DFT results

GGA-PBEsol run on ordered Rb₀.₅K₀.₅Au (Fm3̄m), under 4 GPa finished: a = 7.511 Å, ρ = 8.129 g/cm³, average nearest-neighbour interatomic distance = 3.252 Å, minimum first-shell distance around K = 3.252 Å, longest K bond length in the first coordination shell = 3.252 Å, volume strain εV = -14.27 %
GGA-PBEsol run on SnVN2F2 (Pm) finished: ρ = 5.300 g/cm³, average nearest-neighbour interatomic distance = 1.984 Å, a = 4.773 Å, b-axis lattice constant = 3.165 Å, lattice parameter c = 4.887 Å, ∠(a, c) of the conventional cell = 90.88 °
r²SCAN run on SnC₃O₈ (C2) finished: electron band mass = 0.71 m₀
rev-vdW-DF2 run on GaScO₃ (Cm), +3.6% shear, axes [001] and [010] (remark: doubtful) finished: directionally averaged hole effective mass (harmonic mean) = 2.119 m₀
GGA-PBEsol run on IrPtSi₂ (P2₁/m), +1.5% (010) biaxial strain, out-of-plane dimension fixed finished: density of states N(E) averaged over approximately EF ± 0.2 eV = 0.141 states/eV per atom, elastic strain energy = 10.29 meV atom⁻¹, mean in-plane stress σ∥ (positive = tensile) = 7.340 GPa
GGA-PBE run on IrCo₃Si₄ (R3), uniaxial strain ∥ [0001]: +1% finished: elastic strain energy = 1.084 meV atom⁻¹, σ_uniaxial (tensile > 0) = 2.963 GPa
GGA-PBEsol run on NaBi2 (Fd-3m) finished: ρ = 7.290 g/cm³, average nearest-neighbour interatomic distance = 3.476 Å, a = 9.297 Å, average nearest-neighbor distance at the 16-coordinate Na site = 3.897 Å
r²SCAN run on Pb₂SnSeTe₂ (Cm) finished: electron band mass = 0.17 m₀
r²SCAN run on rhombohedral perovskite LaAlO₃ finished: calculated direct gap Eg,dir = 4.440 eV [measured: band gap = 5.6 eV (perovskite)]
rev-vdW-DF2 run on WTiS₃Se (P3m1), lattice parameters set to WSnS₃Se values finished: calculated E_gap = 0.0 eV
DFT-LDA run on ordered SnS₁.₂₅Se₀.₇₅ (R3m), biaxially strained by -0.8% in the (0001) plane finished: a = 7.299 Å, lattice parameter c = 18.26 Å, ρ = 5.157 g/cm³, average nearest-neighbour interatomic distance = 2.588 Å, minimum first-shell distance around S = 2.550 Å, longest S bond length in the first coordination shell = 2.570 Å
HSE run on rock salt ScN, biaxially strained by +1% in the (001) plane finished: calculated E_gap = 0.9 eV [measured: unstrained ScN (Fm-3m): band gap = 0.9 eV]
r²SCAN run on CdHg₃Zn₂O₆ (P3m1), under 3 GPa finished: volume strain εV = -2.988 %
GGA-PBEsol run on RuNiGeSi (Pm), biaxially strained by -2% in the (001) plane (remark: doubtful) finished: density of states N(E) averaged over approximately EF ± 0.2 eV = 0.308 states/eV per atom
HSE run on wurtzite Si₀.₅Ge₀.₅ (P6₃mc), +3.6% (0001) biaxial strain, out-of-plane dimension fixed finished: calculated E_gap = 0.5 eV [measured: Si0.5Ge0.5 (alloy, amorphous): optical gap = 1.45 eV (film, hydrogenated a-Si,Ge:H, about 50 at.% Ge, glow discharge, Tauc plot)]
GGA-PBE run on BSb (F4̄3m) finished: ρ = 5.981 g/cm³, average nearest-neighbour interatomic distance = 2.286 Å, a = 5.280 Å, average nearest-neighbor distance at the 4-coordinate Sb site = 2.286 Å